Calculated properties

[PBEsol] Ir on BO2-terminated BaZrO3 under −2% strain with Sr and Ti in the oxide surface region: equivalent dead-layer thickness = 0.223 Å of SiO₂, ideal work of separation = 3.41 J m-2